Calculations on a zero-bias MIM junction of FE Hf0.5Zr0.5O2(001) (Pca2_1) with W(110) on both sides (N = 8 cation planes, ordered alloy, bcc W strained to the film, abrupt monodomain model, polarization counted from cubic fluorite, pointing away from the bottom interface, one added O between cation planes 4 and 5 counted up from the bottom, one per 79 Å², neutral supercell) with RPBE on r2SCAN+rVV10 geometries (remark: not checked against measurements) yield an uncorrected formation energy of the extra O referenced to O2 at 0 K of 1.89 eV. With rev-vdW-DF2 with spin-orbit coupling, we obtain for a 6-layer stack of WSe2 in AbA BcB CaC BcB CaC AbA stacking (sites lettered from the bottom, anions in capitals) (remark: not checked against measurements) an Ev(K) vs. top-surface vacuum level of -5.085 eV, a fraction of the VBM state localized on layer 1 from the bottom of 0.00 %, a fraction of the VBM state localized on layer 2 from the bottom of 0.00 %, a fraction of the VBM state localized on layer 3 from the bottom of 0.00 %, a fraction of the VBM state localized on layer 4 from the bottom of 0.00 % and a fraction of the VBM state localized on layer 5 from the bottom of 1 %. Calculations on the reaction Al(iPr-amd)(C2H5)2* → Al(C2H5)2* + iPr-amd* on Al/Cu-terminated θ-CuAl2(101) (iPr-amd: N,N'-diisopropylacetamidinate) with r2SCAN+rVV10//rev-vdW-DF2 (remark: the same calculation in rev-vdW-DF2 missed its lab check) yield an ETS − EIS, with the adsorbed reactant as initial state of 0.07 eV and an apparent activation energy relative to the gas-phase reactant of -1.11 eV. With RPBE, we obtain for Ga2O3 in R-3c (corundum structure, uniaxial tension along [0001], all other stress components relaxed) (remark: past the first instability in r2SCAN) a true tensile stress at 20% strain of 27.0 GPa. Calculations on interstitial H near the interface of HfO2/SiO2 on Si(001) (model 2) (0.6 Å into the Si from interface 4, the lower (001) face of Si against SiO2, bonded to 1 O at charge +1, bonded to 1 Hf + 1 Si at charge -1) with hybrid DFT (HSE06) (remark: one site in one model; a metastable level; its depth differs with its charge; this method missed its lab check; includes rebonding) yield a vertical CTL (0 → -1) referenced to the Si VBM of 0.90 eV, an E(q = -1, geometry of q = 0) − E(q = -1, relaxed geometry) of 0.68 eV and a mass-weighted structural difference between the equilibrium geometries in charge states 0 and -1 of 16.6 amu^½ Å. With HISS, we obtain for Ni on La's site in hexagonal La2O3 in P-3m1 (net spin 3 μB at charge 0 and 2 μB at charge -1) (remark: this method missed its lab check) an acceptor ionization energy (0/−1) of 1.87 eV and an acceptor level (0/−1) below Ec of 4.02 eV. Calculations on the reaction Ru(PF3)* → Ru* + PF3* on Al/Ru-terminated RuAl(110) with RPBE//rev-vdW-DF2 (remark: this method puts whole depositions too far uphill) yield an energy change of the surface reaction, each species adsorbed on its own of -0.46 eV. With DFT (PBEsol), we obtain for C diffusion along the Σ11 [1-10] symmetric tilt boundary with a (113) boundary plane in fcc Ir (remark: the same calculation in r2SCAN missed its lab check) an activation energy Q for diffusion parallel to [1-10], incl. any defect formation of 1.26 eV, an activation energy Q for diffusion parallel to [33-2], incl. any defect formation of 1.39 eV, a change in diffusion activation energy from bulk to boundary (direction of lowest activation energy) of -0.48 eV and a minimum Qgb plus segregation energy, relative to lattice diffusion of -1.14 eV.